First-principles data

When a bismuth substitutional on tin (Bi_Sn) (site 6 of 6) in Sn6CGe5 (space group P1) (sublattice concentration 1/12) is calculated with r2SCAN meta-GGA, the density of electronic states g(E) within roughly 0.4 eV on either side of the Fermi level is 0.188 states/eV per atom.
We ran WC on Ca6ZnAl (space group I4/mmm) (remark: doubtful: it includes the strain energy of another functional's geometry) and found that its formation energy is -0.10 eV atom⁻¹.
We ran TM on the (010) ordered InP0.2As0.6Sb0.2 surface (space group Imm2) (slab thickness = 8.7 Å) and found that its electron affinity χ is 3.92 eV.
We ran PET-OMat-S (machine-learned potential) on WMn2Ga (space group P4/mmm) and found that its volume is 13.0 Å³ per atom.
We ran HSE06 hybrid DFT on a phosphorus substitutional on sulfur (P_S) (site 2 of 3) in Sc6SeS5 (space group C2/m) (sublattice concentration 1/20) and found that its substitutional energy is 0.36 eV.
We ran r2SCAN meta-GGA on the (11-20) silver indium selenide surface (space group R-3m) (slab thickness = 3.9 Å) and found that its mean nearest-neighbour (NN) spacing is 2.478 angstrom, its film thickness measured between the outermost atomic centers is 3.305 angstrom and its minimum atomic pair distance r_min is 2.440 angstrom.
We ran r2SCAN meta-GGA on a tantalum substitutional on tungsten (Ta_W) in tungsten monohydride (space group P-3m1) (sublattice concentration 1/18) and found that its unit-cell edge length a is 2.928 angstrom, its c is 4.763 angstrom, its mean dopant-site bond length (CN = 6) is 2.093 angstrom and its change in average atomic volume is 0.685 %.
When the (110) Sc5ZrAu4 surface (space group P4/mmm) (slab thickness = 9.4 Å) is calculated with DFT (PBEsol), the density of electronic states g(E) within roughly 0.2 eV on either side of the Fermi level is 1.007 states/eV per atom.
When the (110) Y2Sb surface (space group Pnma) (slab thickness = 7.6 Å) is calculated with r2SCAN meta-GGA, the E_surf is 1.00 J m⁻².
When a selenium substitutional on arsenic (Se_As) in AsP3 (space group R3m) (sublattice concentration 1/16) is calculated with DFT-LDA, the density of electronic states g(E) within roughly 0.4 eV on either side of the Fermi level is 0.239 states/eV per atom.
We ran r2SCAN meta-GGA on an iron substitutional on nickel (Fe_Ni) (13-fold site) in Ni8N (space group Fm-3m) (sublattice concentration 1/32) and found that its density of electronic states g(E) within roughly 0.4 eV on either side of the Fermi level is 1.127 states/eV per atom, its spin polarization P close to the Fermi level is -53.78 %, its cell spin magnetic moment is 16.85 Bohr magnetons and its largest atomic spin magnetic moment is 2.866 Bohr magnetons.
We ran r2SCAN-L on ScNbAs (space group P4/nmm) and found that its density of electronic states g(E) within roughly 0.4 eV on either side of the Fermi level is 0.646 states/eV per atom.
When a neutral Rh vacancy (site 1 of 4) in Ru2Rh9Pt (space group P4/mmm) (48-atom cell) is calculated with r2SCAN+D3(BJ), the density of electronic states g(E) within roughly 0.4 eV on either side of the Fermi level is 1.192 states/eV per atom.
When Bi2AsTe (space group R-3m) is calculated with rMS-RPBEl, the density of electronic states g(E) within roughly 0.4 eV on either side of the Fermi level is 0.535 states/eV per atom.
When Ti2IrAl8 (space group P4/mmm) is calculated with r2SCAN+D3(BJ)-ATM, the volume is 15.8 Å³ per atom.
When the (110) Pd8Cu surface (space group I4/mmm) (slab thickness = 17.3 Å) is calculated with DFT (PBEsol), the density of electronic states g(E) within roughly 0.2 eV on either side of the Fermi level is 1.648 states/eV per atom.
When ordered Mg0.25Hg0.75Se0.125S0.125Te0.75 (space group Pm) is calculated with r2SCAN meta-GGA, the excess enthalpy over a mechanical mixture of R3m MgHg3SeTe3 and R3m MgHg3STe3 is -0.931 meV per atom.
We ran r2SCAN meta-GGA on TiW5PtAl (space group Pmm2) and found that its θ_D from the mean sound velocity is 352.9 K.
When a (100) film of SrMg2Ir2 (about 11 Å thick (on the ordered crystal's own axes), with Ru for the outermost Ir) is calculated with r2SCAN meta-GGA, the work function φ is 3.67 eV.
We ran DFT (PBEsol) on the (100) Ag7Cu2 surface (space group P-1) (slab thickness = 4.8 Å) (remark: doubtful: a label or description may not fit the structure that was computed) and found that its work function φ is 4.25 eV.
We ran DFT (PBEsol) on the (110) Mg4ScZn5 surface (space group P4/mmm) (slab thickness = 6.9 Å) (remark: doubtful: the cells may differ in a second way, such as a distortion that only some of them made, so their differences needn't come from the stated change) and found that its E_surf is 0.96 J m⁻².
When a two-dimensional crystal of mercury selenide (space group Pnma) (layer count 2) is calculated with HISS, the E_vac − E_VBM is 5.79 eV. Experimentally, HgSe (F-43m) has an ionisation energy of 5.8 eV (photoelectric threshold).
We ran r2SCAN meta-GGA on a substitutional germanium impurity (Ge_Pd) in palladium (sublattice concentration 1/27) and found that its unit-cell edge length a is 3.904 angstrom, its mean dopant-site bond length (CN = 12) is 2.735 angstrom and its change in average atomic volume is -0.206 %.
We ran DFT (PBEsol) on the (100) URu2Si2 surface (space group I4/mmm) (slab thickness = 8.2 Å) (remark: not the ground state) and found that its work function φ is 4.42 eV.
When Ru substituting for Ni in L10 NiPt (space group P4/mmm) (1 in 16) is calculated with r2SCAN meta-GGA, the substitutional energy is 0.60 eV.
When the (100) La3Ir surface (space group Pnma) (slab thickness = 11.0 Å) is calculated with mBEEF, the density of electronic states g(E) within roughly 0.2 eV on either side of the Fermi level is 1.252 states/eV per atom.
When a rhodium substitutional on aluminum (Rh_Al) in sodalite-type tetracalcium trialuminate (sublattice concentration 1/12) is calculated with HISS (remark: doubtful), the calculated largest energy gap near the Fermi level is 3.629 eV.
When a neutral ruthenium monovacancy (V_Ru) in Ta2W2Ru (space group I4/mmm) (supercell size: 25 atoms) is calculated with HSE06 hybrid DFT, the density of electronic states g(E) within roughly 0.4 eV on either side of the Fermi level is 0.327 states/eV per atom.
We ran HSEsol on a lead substitutional on indium (Pb_In) in a sheet of InSbSe3 (doped with 25% lead) and found that its calculated energy of the lowest unoccupied state relative to the highest occupied state is 0.000 eV.
When a (001)-oriented film of Au3Ag6In2 (~10 Å thick, indexed on the ordered crystal's axes, outermost Ag replaced by Co) is calculated with r2SCAN meta-GGA, the density of electronic states g(E) within roughly 0.2 eV on either side of the Fermi level is 0.259 states/eV per atom, the spin polarization P close to the Fermi level is -2.97 % and the largest atomic spin magnetic moment is 1.920 Bohr magnetons.
When the (10-10) Hf3Ti3Ge2Si surface (space group P-62m) (slab thickness = 12.1 Å) is calculated with PET-OMat-S (machine-learned potential), the E_surf is 2.01 J m⁻².
When a neutral nitrogen interstitial defect (N_i) in La2Cr2C3 (space group C2/m) (supercell size: 28 atoms) is calculated with HSE06 hybrid DFT, the density of electronic states g(E) within roughly 0.4 eV on either side of the Fermi level is 0.430 states/eV per atom.